Computed values

We ran PBEsol on Ba2NbO6Sc [P4/mmm] (remark: doubtful) and found that its conduction-band effective mass is 0.43 mₑ.